Formula	Case	Method	Remark	Quadrupole coupling C_Q of ¹⁷O [MHz]	Field-gradient asymmetry η
InGaZnO4 (amorphous)	O atom (bonded to 1 In and 2 Ga; 2.86 Å from the defect) at interstitial H (charge -1; as H on metal; nearest metals Zn at 1.7 Å, Ga at 1.7 Å, Ga at 3.1 Å, In at 3.4 Å and In at 3.4 Å)	DFT-r2SCAN	such values missed their lab check; a learned potential made the glass; usually not the lowest form at this charge; includes a lasting rearrangement of the glass	-3.59	0.89